With r2SCAN meta-GGA, we obtain for Ti3Nb2CN4 [R-3m] a K_0 of 299 GPa. With Boltzmann equation in r²SCAN, we obtain for LuBeCrO4 [Pnma] a coherence fraction κ_C/(κ_P + κ_C) at room temperature from r2SCAN BTE calculations of 4.99 % and an average relative linewidth ⟨Γ/ω⟩ at room temperature from the r2SCAN phonon Boltzmann equation of 1.87 %.